Crystal  Symmetry  System  Theory  Remark  Result  measured
Pb2SnTiO6  Pmm2  -  PBE  -  hole effective mass (harmonic mean over directions) 0.621 m_e  -
4H-zinc monosulfide  -  -  PBEsol  -  hole effective mass (harmonic mean over directions) 0.391 m_e  ZnS (phase not stated): hole mass = 0.57 m_e (weighted average)
ordered Ga0.5Al0.5P  P3m1, no. 156  -  LDA  -  hole effective mass (harmonic mean over directions) 0.310 m_e  -
In6Ga2Se5S3  Pm, no. 6  -  PBE+D3(BJ)  -  hole effective mass (harmonic mean over directions) 0.194 m_e  -
WMo3S7Se  P3m1, no. 156  (0001) plane strained biaxially by +1%  PBEsol  -  hole effective mass (harmonic mean over directions) 0.848 m_e  -
RbLiTa2O6  R32, no. 155  lattice fixed to that of KLiTa2O6  PBE  -  hole effective mass (harmonic mean over directions) 1.828 m_e  -
ZrHfSiO6  P2, no. 3  uniaxial strain ε = +3% along [010]  LDA  doubtful  hole effective mass (harmonic mean over directions) 2.323 m_e  -
sodium metaniobate (NaNbO3)  R3c, no. 161  -  AM05  doubtful  hole effective mass (harmonic mean over directions) 2.795 m_e  -
ZnGeTi2O6  R3, no. 146  -  PBEsol  -  hole effective mass (harmonic mean over directions) 4.907 m_e  -
Ti2SnSiO8  Pmmm, no. 47  pressurized to 16 GPa  vdW-DF-C09  -  hole effective mass (harmonic mean over directions) 1.725 m_e  -
Cd5Pb3Te8  Cm, no. 8  -  PBE+D3  -  hole effective mass (harmonic mean over directions) 0.571 m_e  -
SrPbTi2O6  P4/mmm, no. 123  pressurized to 3 GPa  r2SCAN  doubtful  hole effective mass (harmonic mean over directions) 1.394 m_e  -
Ba3HfTi2O9  P4/mmm, no. 123  -  optB88-vdW  doubtful  hole effective mass (harmonic mean over directions) 1.232 m_e  -
Cs2Au4CdS4  Ibam, no. 72  -  PBE+D3  -  hole effective mass (harmonic mean over directions) 2.460 m_e  -
lanthanum lutetium oxide (LaLuO3)  P3m1, no. 156  -  PBE  -  hole effective mass (harmonic mean over directions) 5.069 m_e  -
CuBiSCl2  Cmcm, no. 63  -  rev-vdW-DF2  doubtful  hole effective mass (harmonic mean over directions) 1.171 m_e  -
ordered Zr0.25Ti0.75O2  Cm, no. 8  pressurized to 20 GPa  PBEsol  -  hole effective mass (harmonic mean over directions) 0.846 m_e  -
MgZn5O6  Cm  -  r2SCAN  -  hole effective mass (harmonic mean over directions) 0.707 m_e  -
PbFCl-type SrFCl  -  -  WC  -  hole effective mass (harmonic mean over directions) 1.446 m_e  -
YScAl2O6  Imm2, no. 44  -  mBJ  -  hole effective mass (harmonic mean over directions) 1.450 m_e  -
Ba3ZrTi2O9  P-3m1, no. 164  -  PBEsol  doubtful  hole effective mass (harmonic mean over directions) 1.166 m_e  -
ordered Ge0.5Si0.5O2  I-4, no. 82  -  PBE  doubtful  hole effective mass (harmonic mean over directions) 5.001 m_e  -
SrAl2SnO6  I-42m, no. 121  -  PBE+U  -  hole effective mass (harmonic mean over directions) 1.187 m_e  -
Ba2ScTaO6  Pmm2, no. 25  uniaxial strain ε = -3% along [100]  r2SCAN  doubtful  hole effective mass (harmonic mean over directions) 1.674 m_e  -
CaAl2HfO6  P4/mmm  -  r2SCAN  doubtful  hole effective mass (harmonic mean over directions) 0.829 m_e  -
BaCaHfTiO6  I-4  at 10 GPa  LDA  -  hole effective mass (harmonic mean over directions) 1.177 m_e  -
SrBiO2I  Cmcm, no. 63  uniaxial strain ε = -0.5% along [100]  PBEsol  -  hole effective mass (harmonic mean over directions) 1.652 m_e; strain energy 0.149 meV per atom; stress along the uniaxial loading direction (positive for tension) -0.460 GPa  -
CsRbTiCl6  F-43m, no. 216  -  PBE  doubtful  hole effective mass (harmonic mean over directions) 2.190 m_e  -
iron trigallide (FeGa3)  P4_2/mnm, no. 136  (001) plane strained biaxially by +1.2%  PBEsol  -  hole effective mass (harmonic mean over directions) 0.924 m_e; strain energy 2.663 meV per atom; mean in-plane stress (negative in compression) 2.283 GPa  -
AgTe  Pnma, no. 62  (001) plane strained biaxially by -1.2%  PBE  -  hole effective mass (harmonic mean over directions) 0.682 m_e; strain energy 1.413 meV per atom; mean in-plane stress (negative in compression) -0.685 GPa  -
HfGeO4  Cmmm  -  BLYP  -  hole effective mass (harmonic mean over directions) 1.830 m_e; Voigt–Reuss–Hill shear modulus 107.1 GPa; VRH Young's modulus 271.6 GPa; VRH Poisson's ratio 0.268; longitudinal sound speed in the polycrystalline material 6.716 km/s  -
B3PAs2  Imm2, no. 44  -  PBEsol  -  hole effective mass (harmonic mean over directions) 0.257 m_e  -